First-principles data

Compound & Symmetry & System & Method & Remark & Result \\
\hline
Al2O3 (amorphous) & - & reaction Al-O + H2 → Al-H + H-O of one molecule with one Al-O bond, at the product geometry, for one 1.83 Å bond chosen as representative, which had 5 O around the attacked Al and 3 Al around the leaving O, at 98° and 107° to the bond & r2SCAN+rVV10 & a learned potential made the glass; other bonds change too & distance from the attacked Al to the leaving O 3.33 Å; distance from the attacked Al to the molecule's attacking H 1.63 Å; distance from the molecule's attacking H to the transferred H 3.05 Å; distance from the leaving O to the transferred H 0.97 Å \\
the gas-phase dissociation BH2(OH2) → BH2 + H2O & - & - & CCSD(T)//ωB97X-D3(BJ) & not checked against measurements; the neutral has a lower form & bond dissociation energy at 0 K 0.53 eV \\
rutile GeO2 & P4_2/mnm, no. 136 & hafnium on the germanium site, charge-neutral & HSE06 & - & on-site force constant of Hf (softest direction) 20.0 eV/Å²; on-site force constant of Hf (intermediate direction) 29.0 eV/Å²; on-site force constant of Hf (stiffest direction) 39.4 eV/Å² \\
rutile TiO2 codoped with 1 La_Ti and 1 F_O per 16 f.u. & - & lowest-energy config. found, zero-stress cell, s.g. Cm, ideal-rutile axes a ≤ b, monodomain, const. strain, 0 K & LDA & the same calculation in r2SCAN+rVV10 missed its lab check; the rutile cell is partly reconstructed; the rutile cell can't hold a distortion that may lower it; the cell is polar, so this may be a frozen ferroelectric's response; undoped rutile TiO2 comes out much too soft & permittivity between fields of ±1 MV/cm (along b) 100; polarization induced by 1 MV/cm (along b, in the stiffer sense) 8.71 μC/cm²; energy density stored at 1 MV/cm (along b, in the stiffer sense) 4.10 J/cm³; polarization induced by 1 MV/cm (along b, in the softer sense) 8.85 μC/cm²; energy density stored at 1 MV/cm (along b, in the softer sense) 4.20 J/cm³ \\